Al$_{2}$GaN$_{3}$ (Cm), Cm-type order, 44% pairs of dissimilar atoms by revPBE+D3 (remark: doubtful: it includes the strain energy of another functional's geometry) => E$_{rel}$ (reference: Cm ordering, 39% unlike pairs) 0.930 meV atom⁻¹